Q: What does r2SCAN+D3(BJ) give for P4Se3 (R-3m)?
A: The energy of formation is 0.1 eV/atom.

Task: estimate the SevenNet-0 (machine-learned potential) result for K2CaTa2O7 (I4/mmm).
Answer: elastic constant C44 29.68 GPa, Poisson's ratio (Hill average) 0.266, longitudinal speed of sound in a polycrystal 5.413 km/s, transverse speed of sound in a polycrystal 3.055 km/s and elastic Debye temperature 414.0 K

Task: estimate the PBEsol result for Au3BiSe4 (C2/m).
Answer: density of states within about 0.2 eV of the Fermi level 0.287 states/eV per atom

Task: estimate the PET-OMat-S (machine-learned potential) result for CsZn4Bi3 (P4/mmm).
Answer: shear modulus (Hill average) 5.59 GPa, Young's modulus (Hill average) 15.18 GPa, elastic constant C11 35.02 GPa, elastic constant C12 10.44 GPa, elastic constant C13 14.44 GPa and elastic constant C33 18.78 GPa